First-principles data

An O atom (bonded to 1 In and 2 Ga; to 2 In and 2 Ga without the defect; 3.65 Å from the defect) at interstitial H (charge -1; as a hydroxyl; nearest metals Ga at 2.6 Å, Zn at 2.6 Å, Ga at 2.7 Å, Zn at 2.7 Å and In at 3.0 Å) in amorphous InGaZnO₄ quenched at 270 K/ps was studied in r2SCAN (remark: such values missed their lab check; a learned potential made the glass; it may ionize in a larger cell; metals trap two of the electrons, and in HSE06 such forms are almost never as stable as charge +1; includes a lasting rearrangement of the glass), where its ¹⁷O QCC (C_Q) equals 5.72 MHz and its η (EFG) equals 0.76.